Crystal, Space group, Case, Functional, Remark, N↑ − N↓ summed over all Hf atoms [electrons], N↑ − N↓ summed over all O atoms [electrons], N↑ − N↓ summed over all Si atoms [electrons], N↑ − N↓ summed over all W atoms [electrons]
monoclinic hafnia, "P21/c, #14", "complex formed by silicon replacing hafnium and tungsten replacing hafnium, spin-1/2 center with charge -1 and roughly C1 symmetry", HSE, may be spin-contaminated, 0.02, 0.08, -0.60, 1.50